{"compound": "RbPtPb", "space_group": "C2/m", "method": "r2SCAN", "nearest-neighbour bond length d(Pt–Pb) [Å]": 2.71, "nearest-neighbour bond length d(Rb–Pt) [Å]": 3.28}
{"compound": "Ti4Rh3Zn intermetallic", "space_group": "P4/mmm, tetragonal", "method": "r2SCAN", "nearest-neighbour bond length d(Ti–Rh) [Å]": 2.65, "nearest-neighbour bond length d(Ti–Zn) [Å]": 2.78}
{"compound": "La3Zn4Ga2 intermetallic", "space_group": "C2/m, monoclinic", "method": "r2SCAN", "shortest Zn–Zn distance [Å]": 2.59, "nearest-neighbour bond length d(Zn–Ga) [Å]": 2.62, "nearest-neighbour bond length d(La–Zn) [Å]": 3.22}
{"compound": "rubidium sodium cadmium iodide Rb3Na3CdI8", "space_group": "R-3m, rhombohedral", "method": "r2SCAN+rVV10", "nearest-neighbour bond length d(Cd–I) [Å]": 3.04, "nearest-neighbour bond length d(Na–I) [Å]": 3.21, "nearest-neighbour bond length d(Rb–I) [Å]": 3.59}